compound; symmetry; theory; result
K2TiHF7; P2_1/m; r2SCAN; average volume per atom 14.5 Å3/atom
barium nickel arsenide BaNi4As3; P4/mmm; r2SCAN; "rigidity modulus 34.7 GPa; modulus of elasticity in tension 92.5 GPa; ν 0.33; crystal density 7.10 g/cm3; bulk modulus (K) 92.9 GPa; universal elastic anisotropy (AU) 0.51"